First-principles data

When PZO (Amm2, no. 38) is calculated with SevenNet-0 (machine-learned potential), the energy relative to the Pm-3m structure is -51.10 meV/atom.